Computed values

An O atom (bonded to 2 Ga and 1 Zn at 1.89 to 2.03 Å) in InGaZnO4 quenched into the amorphous state at 270 K ps⁻¹ (undefected host, quenched structure no. 7) was studied in r²SCAN (remark: such values missed their lab check; a learned potential made the glass; the sign means little, as η is near 1), where its C_Q(¹⁷O) equals 5.01 MHz and its EFG asymmetry parameter η equals 0.95.